When cubic CsPbCl3 is calculated with DFT-PBE, the hole effective mass (harmonic mean over directions) is 0.184 mₑ. When ordered W0.25Mo0.75S2 [P-6m2, #187] (uniaxial ε_[11-20] = +1.5%, ε⊥ = 0) is calculated with DFT (LDA), the hole effective mass (harmonic mean over directions) is 0.700 mₑ. We ran rev-vdW-DF2 on 2H-MoTe2 [P63/mmc] (at 1.5 GPa) and found that its hole effective mass (harmonic mean over directions) is 1.450 mₑ. When rock-salt SrTe is calculated with SCAN, the hole effective mass (harmonic mean over directions) is 0.380 mₑ. When CaBaSn2O6 [P4/mmm] is calculated with DFT (r2SCAN) (remark: doubtful), the hole effective mass (harmonic mean over directions) is 1.931 mₑ. We ran rSCAN on C5 Si3 Ti2 [R3m, #160] (remark: doubtful) and found that its hole effective mass (harmonic mean over directions) is 0.733 mₑ. We ran DFT-PBE on ordered Mg0.5Zn0.5Se [P3m1, #156] and found that its hole effective mass (harmonic mean over directions) is 0.345 mₑ. We ran DFT-PBEsol on Cu2 Mo1 Na2 O6 [C2, #5] (remark: doubtful) and found that its hole effective mass (harmonic mean over directions) is 4.178 mₑ. We ran DFT (LDA) on Cd6 S2 Se1 Te3 [Cm, #8] (-2% biaxial strain parallel to (001)) and found that its hole effective mass (harmonic mean over directions) is 0.145 mₑ, its strain energy is 5.109 meV per atom and its mean in-plane stress σ∥ (positive = tensile) is -1.349 GPa. We ran DFT-PBE on Al3As2Sb [C2221] and found that its hole effective mass (harmonic mean over directions) is 0.201 mₑ and its total-energy difference E − E(ordered I-4m2) is -6.610 meV per atom. When ordered InSe0.75S0.25 [R3m, #160] is calculated with r2SCAN+D3(BJ), the hole effective mass (harmonic mean over directions) is 0.179 mₑ. We ran DFT (r2SCAN) on ordered Hf0.5Zr0.5Se2 [P21/m, #11] (uniaxial ε_[100] = -3%, ε⊥ = 0) and found that its hole effective mass (harmonic mean over directions) is 0.319 mₑ, its strain energy is 8.707 meV per atom and its stress along the uniaxial loading direction (positive for tension) is -3.993 GPa. We ran RPBE on KBiHf2O6 [Pmm2] (+3% uniaxial strain along [010]) (remark: doubtful) and found that its hole effective mass (harmonic mean over directions) is 1.786 mₑ. We ran DFT (LDA) on Br1 In2 P1 [P-6m2, #187] and found that its hole effective mass (harmonic mean over directions) is 3.132 mₑ. When vacancy-ordered double perovskite Cs2PtCl6 is calculated with SCAN, the hole effective mass (harmonic mean over directions) is 3.529 mₑ. We ran r2SCAN+D3(BJ) on demicheleite-(I) (BiSI) [Pnma, #62] (uniaxial ε_[100] = -4.5%, ε⊥ = 0) and found that its hole effective mass (harmonic mean over directions) is 1.286 mₑ, its strain energy is 7.984 meV per atom and its stress along the uniaxial loading direction (positive for tension) is -1.945 GPa. We ran DFT-PBEsol on Bi2 Ge2 Se1 Te4 [Cm, #8] (remark: doubtful: the gap is so narrow that the bands may be inverted) and found that its hole effective mass (harmonic mean over directions) is 0.099 mₑ. When Li8 O1 S3 [Pm-3m, #221] (+2.25% biaxial strain parallel to (001)) is calculated with DFT-PBE, the hole effective mass (harmonic mean over directions) is 0.792 mₑ, the strain energy is 4.631 meV per atom and the mean in-plane stress σ∥ (positive = tensile) is 2.353 GPa. When Cd5Zn2SSe6 [R3m] (+4.5% biaxial strain in the (10-10) plane, other dimensions held) is calculated with DFT-PBE, the hole effective mass (harmonic mean over directions) is 0.239 mₑ. When O9 Pb3 Sn1 Ti2 [P4mm, #99] is calculated with r2SCAN+rVV10, the hole effective mass (harmonic mean over directions) is 0.597 mₑ. We ran DFT (r2SCAN) on B1 Li1 S2 [P3m1, #156] and found that its hole effective mass (harmonic mean over directions) is 0.902 mₑ. We ran DFT-PBEsol on HfTiSnSiO8 [Pmmm] and found that its hole effective mass (harmonic mean over directions) is 2.173 mₑ. When Mo1 Se1 Te1 [R3m, #160] is calculated with vdW-DF2, the hole effective mass (harmonic mean over directions) is 1.202 mₑ, the polycrystalline shear modulus in the Voigt-Reuss-Hill approximation is 24.89 GPa, the Hill Young's modulus EH is 63.38 GPa, the elastic stiffness constant C11 is 122.8 GPa and the elastic stiffness constant C12 is 40.88 GPa. When Cd1 O4 Sn3 [P4mm, #99] (using the MgSn3O4 cell parameters) is calculated with rev-vdW-DF2 (remark: doubtful: the gap is so narrow that the bands may be inverted), the hole effective mass (harmonic mean over directions) is 0.769 mₑ.